DFT results

Q: What does PBE0-D3(BJ)//ωB97X-D3(BJ) give for InF2(OH) → InF(OH) + F (gas phase) (remark: not checked against measurements)?
A: The bond dissociation energy D_0 is 4.28 eV.

Q: What does rev-vdW-DF2 give for the band of the C-H stretch of CH2 bonded to C and N (the lower in wavenumber of 2 such; 5 modes per cell) at the reacting site after the step N-H* + Hf(NEtMe)4 → N-Hf(NEtMe)3* + HNEtMe on NH2-functionalized (101) face of α-cristobalite SiO2 (4.9 groups/nm²) (1.6 nm² cell) (remark: not checked against measurements; one of several forms of this termination; the product may have lower forms)?
A: The integrated IR absorption intensity per cell, polarised along the surface normal is 21 km/mol.

Task: estimate the LAK ΔSCF on r2SCAN geometries result for an In atom (neighbours O at 2.00, 2.11, 2.20 and 2.23 Å; H at 1.84 Å; nearest metal Zn at 3.17 Å; 1.84 Å from the defect) at an O vacancy holding two H (charge +2; as one H on metal and a hydroxyl; the missing O was bonded to 4 In; nearest metals In at 1.9 Å, In at 2.2 Å, In at 2.3 Å, In at 2.3 Å and Zn at 3.5 Å) in amorphous In-Zn oxide (In:Zn = 1:1) (remark: not checked against measurements; a learned potential made the glass; without the cell's charged background, about 0.2 eV higher per unit of positive charge).
Answer: ΔE_B(In 3d) with respect to the pristine-film In average 0.32 eV

Task: estimate the PBEsol on r2SCAN+rVV10 geometries result for F substituting for O at the 180° domain wall on (100) in tetragonal PbTiO3 (with a and b clamped to SrTiO3, charge +1, defect at (0.5, 0.5, 0) of the non-polar parent's cell, one defect per 65 Å² of wall, wall moving held flat) (remark: not checked against measurements; uncorrected for its images' field, which can attract the wall).
Answer: migration barrier for the domain-wall step through the defect, easier direction 0.162 eV, barrier to the wall stepping through the defect in the less favorable direction 0.163 eV, overall migration barrier of the domain wall past the defect in the easier direction 0.458 eV and maximum cumulative energy rise as the domain wall passes the defect, harder direction 0.458 eV

Q: What does r2SCAN+rVV10 give for the polar Pca2₁ phase of ZrO2 with 6.25 cat.% La and 3.12 cat.% Mo (stress-free, one quasi-random Zr29La2MoO64 cell, single domain, axis 1 the long one and 3 along the polarization as counted from fluorite) (remark: not checked against measurements)?
A: The elastic stiffness constant C11 is 292 GPa, the elastic stiffness constant C22 is 353 GPa, the elastic stiffness constant C33 is 342 GPa, the elastic stiffness constant C23 is 115 GPa, the elastic stiffness constant C13 is 85 GPa and the elastic stiffness constant C12 is 113 GPa.

Task: estimate the HISS + one-dimensional multiphonon theory with HSE06 coupling result for Mo_{In} in bixbyite In2O3 (space group Ia-3) (on the In site with 6 O neighbours at a mean 2.19 Å, net spin 1 μB at charge +2 and 2 μB at charge +1, in a metastable form at charge +2) (remark: from an extrapolated curve; other routes probably dominate; such values missed their lab check badly, and real capture can be far faster).
Answer: electron capture cross section by direct multiphonon emission at 300 K for the defect in charge state +2 1.4e-14 cm²

Q: What does PBE0-D3(BJ) give for gaseous AsBr2?
A: The d_As-Br (central atom-ligand bond) is 2.312 Å, the partial charge on the central As from IAO population analysis is 0.36 e and the atoms-in-molecules (AIM) charge of the central As atom is 0.72 e.

Q: What does CCSD(T)//ωB97X-D3(BJ) give for the gas-phase dissociative ionization e⁻ + RuMeCl3 → RuCl3 + CH3⁺ + 2 e⁻ (remark: not checked against measurements; some of this molecule's thresholds have a large triples correction; a ground state's spin is unsure)?
A: The thermochemical reaction threshold ΔE(0 K) is 11.87 eV.